(0001)-oriented GaN with −3.0% in-plane lattice strain and an otherwise H-covered surface, reaction NH2* + H* → NH3(g) (recombinative desorption) at two neighbouring top atoms (Ga-NH2 and Ga-H), three-quarters of the surface atoms H-terminated, A = 0.99 nm² per cell | transition-state theory on rev-vdW-DF2//r²SCAN+rVV10 (remark: r2SCAN+rVV10 missed its lab check on barriers; the products lie above the transition state; the surface rearranged as it relaxed) | log10(k/s⁻¹) at 700 °C 5.9 | log10(k/s⁻¹) at 900 °C 7.3 | log10(k/s⁻¹) at 1100 °C 8.3
SiCl₄ adsorption complex on clean Rh(111), non-dissociative adsorption, θ = 1.01 nm⁻² | r²SCAN+rVV10 (remark: at best metastable, as a reacted form is lower in r2SCAN+rVV10) | net atoms-in-molecules (Bader) charge on the adsorbate 0.01 e | ΔΦ_ads -0.90 eV
aqueous oxidation of the Si-Si bond of SiH2-SiH2 in the ring SiH2(SiH2)3 (a cluster model of amorphous silicon) by HO2⁻, 3 further explicit waters, etchant at 1 mol/L, a second alternative to the lowest path found, multistep oxidation | DLPNO-CCSD(T)/CBS//B3LYP-D4 plus ωB97M-V/SMD solvation (remark: this method missed its lab check) | ΔG‡(25 °C, largest rise from reactants or any earlier minimum) 33.8 kJ/mol
Si₀.₅Ge₀.₅(100)-2×1 capped with one H per dimer atom, etch step (*Ge)2GeF2 + HF(g) → (*Ge)GeF3 + *GeH (HF breaking the Ge-Ge back bond; once the site has reacted with 1 HF), surface unit cell of 1.22 nm² | RPBE//r²SCAN+rVV10 (remark: not checked against measurements; one random arrangement of the alloy) | ΔE_ads before reaction (negative if bound) -0.14 eV | energy of reaction, separated reactants to product 0.24 eV